First-principles data

1. 4H-SiC (P6_3mc), Ni substitutional on Si (NiSi), 4H polytype, hexagonal silicon site, q = -2, 2 unpaired spins, without phonon-carrier scattering, defect density 1e20 cm⁻³, orientation-averaged: r2SCAN + T-matrix and Boltzmann transport (remark: this method missed its lab check on dopants that give free carriers; the defect's scattering is probably a little low; leaves out scattering by the defect's spin or reorientation) reduction in lattice thermal conductivity at room temperature 59 %, additional thermal resistivity at room temperature 3.4 m K/kW
2. β-Si3N4 (P6_3/m), C substitutional on N (CN), 2c site of nitrogen (threefold axis), +1 charge state, off-site relaxed C, no scattering by free carriers, 1·10²⁰ defects per cm³, direction average: PBEsol (partly with r2SCAN force constants) + T-matrix and Boltzmann transport (remark: the same calculation in r2SCAN missed its lab check on dopants that give free carriers; the defect's scattering is probably a little low; this method makes the pure crystal's conductivity far too high; a defect's relative effect may be much too large) reduction in lattice thermal conductivity at room temperature 31 %
3. wurtzite GaN (P63mc), Pt on Ga's site, charge -1, 2 unpaired electrons, no free-carrier scattering, 1e20 defects/cm³, averaged over directions: HSE06 (partly with r2SCAN force constants) + T-matrix and Boltzmann transport (remark: the same calculation in r2SCAN missed its lab check on dopants that give free carriers; the defect's scattering is probably a little low; leaves out scattering by the defect's spin or reorientation) reduction in lattice thermal conductivity at room temperature 74 %, additional thermal resistivity at room temperature 12 m K/kW
4. cubic In2O3, Cd substitutional on In (CdIn), C2 site of the In sublattice, net charge -1, 1x10^20 defects per cm^3, ignoring scattering by free electrons and holes: r2SCAN + T-matrix and Boltzmann transport (remark: this method missed its lab check on dopants that give free carriers; the defect's scattering is probably a little low) reduction in lattice thermal conductivity at room temperature 3.8 %, additional thermal resistivity at room temperature 3.0 m K/kW